{"formula": "bare RuAl(110)", "case": "surface Ru atom (bonded to H, 6 Al and 4 Ru, and to C of the adsorbate; 0.2 Å above the adsorbate-free surface's top heavy atom; one of 2 alike) beside intact adsorbed (benzene)(1,3-cyclohexadiene)ruthenium, coverage 1.00 per nm²", "xc": "PBEsol ΔSCF on r2SCAN+rVV10 geometries", "remark": "its lab check passed, but had no case like this; partly dissociated, with a bond stretched by over 18%; at best metastable, as a reacted form is lower", "XPS chemical shift of Ru 3d5/2 from the substrate component [eV]": 0.26}